DFT results

compound, symmetry, case, experiment, functional, remark, result
HfCoSi2, "Cmcm, orthorhombic", "(001) surface, 3.9 Å slab", -, HSEsol, -, calculated energy band gap 0.00 eV
FePt4, I4/m, "(100) surface, 6.1 Å film", -, HSE12s, doubtful: it includes the strain energy of another functional's geometry, E_surf 2.09 J/m^2
ordered Ga0.4Al0.6P0.6Sb0.4, "Cm, monoclinic", "Mg replacing Ga (Mg_Ga) (site 1 of 2), substituted fraction x = 1/6", -, PBEsol, -, substitution energy E_sub 0.00 eV
KHgS, "C2/m, monoclinic", "(001) surface, 7.1 Å slab", -, PBE0@PBE, -, EA 1.43 eV
SnGe2Si2C, "Cm, monoclinic", -, -, PET-OMAD-S (machine-learned potential), -, Voigt–Reuss–Hill shear modulus 41.25 GPa; E_VRH 107.5 GPa; maximum zone-centre phonon frequency ω_max of the modelled cell 599.7 cm^-1; Poisson's ratio from the Hill-averaged bulk and shear moduli 0.303; empirical-model Hv 6.229 GPa; aggregate compressional wave velocity V_P 5.461 km/s
CdZn7S8, Pm, -, -, r2SCAN, -, lattice parameter a 6.674 angstrom; lattice constant b 3.841 angstrom; unit-cell edge length c 12.64 angstrom
Sn3Ge4S3Se4, "Cm, monoclinic", "Al replacing Ge (Al_Ge) (site 2 of 4), substituted fraction x = 1/12", -, LDA, -, calculated HOMO-LUMO energy gap ΔE_HL 0.000 eV
delafossite ScCuO2, R-3m, "Sr substituting for Sc, 1 in 7", -, r²SCAN+D3(BJ), -, substitution energy E_sub 3.67 eV
FePt3Ga, "C2/c, monoclinic", "(010) surface, 7.2 Å slab", -, r2SCAN, -, E_surf 1.96 J/m^2
L12 PtNi3, "Pm-3m, cubic", "(311) surface, 6.5 Å slab", -, HISS, doubtful: it includes the strain energy of another functional's geometry, E_surf 1.45 J/m^2
Fe2Ni5, "C2/c, monoclinic", -, -, HSE12s, -, average DOS within approximately ±0.4 eV of the Fermi level 0.304 states/eV per atom; spin polarisation near the Fermi level -31.48 %; highest spin magnetic moment among all atomic sites 3.447 μ_B
BaPd2Ga, "R-3m, rhombohedral", -, -, SevenNet-0 (machine-learned potential), -, stiffness matrix element C44 15.47 GPa; Poisson's ratio from the Hill-averaged bulk and shear moduli 0.348; aggregate compressional wave velocity V_P 3.398 km/s; isotropic aggregate V_S 1.640 km/s; θ_D from the mean sound velocity 189.7 K
ordered Hg0.2Zn0.8S0.8Se0.2, "R3m, rhombohedral", "Ga replacing Hg (Ga_Hg), substituted fraction x = 1/4", -, HLE16, "doubtful: the moment doesn't fit the electron count, so bands are partly filled on this k-mesh", calculated maximum gap around the Fermi energy 1.851 eV; calculated HOMO-LUMO energy gap ΔE_HL 0.000 eV
Ca3SeTe2, "P-3m1, trigonal", -, -, rev-vdW-DF2, -, hole effective mass m_h* harmonically averaged over directions 0.319 m_0
NaTi5Se8, "C2/m, monoclinic", "neutral Se interstitial (Se_i), 28-atom simulation cell", -, r2SCAN, -, average DOS within approximately ±0.4 eV of the Fermi level 0.627 states/eV per atom
AlB5N6, "C2, monoclinic", "(100) surface, 11.9 Å slab", -, HISS, doubtful: it includes the strain energy of another functional's geometry, E_surf 2.43 J/m^2
triclinic CaGe2O5, -, "W replacing Ca (W_Ca), substituted fraction x = 1/4", -, HSE06, -, substitution energy E_sub 8.76 eV
CaAu7, Fm-3m, "neutral Au vacancy (next to 12 Au), 32-atom cell", -, r2SCAN, -, average DOS within approximately ±0.4 eV of the Fermi level 0.332 states/eV per atom
monoclinic As2Te3, -, "Co replacing As (Co_As) (6-fold site), substituted fraction x = 1/12", undoped As2Te3 (C2/m): band gap = 1.0 eV (298 K), GW (G0W0 from r²SCAN), -, calculated maximum gap around the Fermi energy 0.857 eV; calculated HOMO-LUMO energy gap ΔE_HL 0.857 eV
TiSb4, Cmmm, -, -, SevenNet-0 (machine-learned potential), -, formation energy -0.21 eV atom⁻¹
Mg2Y4MnCrB2, I4/mmm, -, -, r2SCAN, doubtful: the cell and its end members may not have kept one structure, formation energy referenced to the P4/mmm phases of MgY2CrB and MgY2MnB -10.83 meV atom⁻¹
InTe, "R-3m, rhombohedral", "2D form, 1L", -, optB86b-vdW, -, EA 4.19 eV
Ag6SiSO8, "I4_1/amd, tetragonal", "Hg replacing Ag (Hg_Ag) (5-fold site), substituted fraction x = 1/12", -, r2SCAN, -, substitution energy E_sub 0.32 eV
ordered Cd0.5Zn0.5Te, "C2, monoclinic", -, -, LDA, -, calculated maximum gap around the Fermi energy 0.736 eV; calculated HOMO-LUMO energy gap ΔE_HL 0.736 eV